DFT results

H-passivated Ge(100)-2×1 surface made up of H–Ge–Ge–H dimers, band of the umbrella of CH3 bonded to N (2 modes per cell) at the reacting site after the step Ge-H* + SiMe3(NMe2) → Ge-NMe2* + SiHMe3, cell area 1.3 nm²
functional: r²SCAN+rVV10
remark: not checked against measurements; this method's intensities are noisy on Si and Ge, and weak ones by twofold or more; the product may have lower forms
infrared intensity (per cell, field normal to the surface): 4.3 km/mol